Simulation summary

We ran r2SCAN+rVV10 with HSE06 band edges on a gallium phosphide (110)/lanthanum tantalate (100) heterostructure and found that its hole barrier from the film into the substrate is 3.22 eV and its electron barrier from the substrate into the film is 0.431 eV.
We ran r2SCAN+rVV10 with HSE06 band edges on a magnesium telluride (10-10)/Zr3GeO8(001) heterostructure and found that its hole barrier from the film into the substrate is 3.35 eV and its electron barrier from the substrate into the film is 0.747 eV.
We ran r2SCAN+rVV10 with HSE06 band edges on a barium triselenide (100)/Y3TaO7(110) heterostructure, fit 2 and found that its hole barrier from the film into the substrate is 1.90 eV and its electron barrier from the substrate into the film is -1.31 eV.
We ran r2SCAN+rVV10 with HSE06 band edges on Cmc21 Si2N2O(110) on P42/nmc ZrO2(100), fit 2 and found that its hole barrier from the film into the substrate is 1.14 eV and its electron barrier from the substrate into the film is 2.10 eV.
We ran r2SCAN+rVV10 with HSE06 band edges on a HgCdTe2(100) [zincblende (110)]/barium trisulfide (001) heterostructure and found that its hole barrier from the film into the substrate is 1.46 eV and its electron barrier from the substrate into the film is -0.556 eV.
When a tetragonal hafnium oxide (001)/tantalum oxynitride (100) heterostructure is calculated with r2SCAN+rVV10 with HSE06 band edges, the hole barrier from the film into the substrate is -1.79 eV and the electron barrier from the substrate into the film is 1.44 eV.
When P-6m2 GaSe(0001) on R-3c NaNO3(0001) is calculated with r2SCAN+rVV10 with HSE06 band edges, the hole barrier from the film into the substrate is 2.80 eV and the electron barrier from the substrate into the film is -0.552 eV.
We ran r2SCAN+rVV10 with HSE06 band edges on I41/amd TiO2(112) on Fm-3m Na2O(110), fit 2 and found that its hole barrier from the film into the substrate is -1.24 eV and its electron barrier from the substrate into the film is -1.24 eV.